Simulation summary

We ran r2SCAN+D3(BJ) on a neutral O interstitial in WMo2VS8 (P-6m2) (36-atom cell) and found that its DOS near E_F (about ±0.4 eV) is 0.109 states/eV per atom, its spin polarization ratio near the Fermi energy is -45.57 %, its total spin moment per cell is 2.888 μ_B and its largest local spin magnetic moment μ_spin is 0.945 μ_B.

When K2MgSnTe4 (I-42m) is calculated with SOGGA, the incompressibility is 20 GPa.

We ran r2SCAN+SOC on intermetallic Pd₂Ag₂Al (I4/mmm) and found that its DOS near E_F (about ±0.2 eV) is 0.251 states/eV per atom.

We ran HISS on intermetallic NbCu₂ (P6/mmm) and found that its calculated electronic band gap is 0.0 eV.

Experiment gives CdO (Fm-3m) an optical gap of 2.1 eV (mostly optical values, may exceed electronic gap). We ran DFT-HSE06 on CdO (I4/m) and found that its calculated widest band gap in the vicinity of the Fermi level is 1.597 eV and its calculated energy gap between occupied and unoccupied states is 1.597 eV.

When a neutral sodium vacancy (VNa) in Na₂ZrF₆ (sodium zirconium fluoride) (P3̄1m) (27-atom supercell, referenced to the pure elements) is calculated with DFT-PBEsol, the defect formation energy is 6.8 eV.

When a (112̄0) slab of intermetallic PdNiIn₃ (P3̄m1) (film thickness 6.7 Å) is calculated with DFT-HSE06, the calculated electronic band gap is 0.0 eV.

When a (010) slab of Cd₂ZnS₂Te (Cm) (film thickness 6.2 Å) is calculated with DFT-r2SCAN, the valence band maximum below the vacuum level is 5.9 eV.

We ran SOGGA on germanium substituting for aluminum (GeAl) (next to 1 Ni and 7 Ru) in intermetallic Ru₆NiAl₇ (R3̄) (sublattice concentration 1/14) (remark: doubtful: it includes the strain energy of another functional's geometry) and found that its substitution energy is 0.1 eV.

We ran DFT (LDA) on an ultrathin sheet of CdI₂ (cadmium iodide) (P3̄m1) (thickness of 4 layers) and found that its E_vac − E_CBM is 4.2 eV.

We ran DFT-HSE06 on a neutral cadmium vacancy (VCd) (site 1 of 2) in Cd₃ZnS₄ (cadmium zinc sulfide) (Amm2) (32-atom supercell, referenced to the pure elements) (remark: doubtful: it includes the strain energy of another functional's geometry) and found that its defect formation energy is 4.9 eV.

When a neutral polonium vacancy (VPo) in Rb₅AuO₂Po (P4/mmm) (supercell size: 36 atoms) is calculated with r2SCAN+D3(BJ), the calculated widest band gap in the vicinity of the Fermi level is 0.879 eV and the calculated energy gap between occupied and unoccupied states is 0.115 eV.

When a neutral Sr vacancy in Sr2AuSb (P4/mmm) (32-atom cell, from the pure elements) is calculated with r2SCAN+SOC (remark: doubtful: it includes the strain energy of another functional's geometry), the defect formation energy is 2.7 eV.

When a neutral germanium vacancy (VGe) (next to 4 Si) in Si₂GeSn (Pmm2) (32-atom supercell, referenced to the pure elements) is calculated with DFT-PBEsol, the defect formation energy is 2.9 eV.

When a neutral titanium vacancy (VTi) in intermetallic TiPd₄ (I4/m) (supercell size: 30 atoms) is calculated with DFT-HSE06, the DOS near E_F (about ±0.4 eV) is 0.546 states/eV per atom.

When δ-WN is calculated with MS1, the DOS near E_F (about ±0.4 eV) is 0.507 states/eV per atom.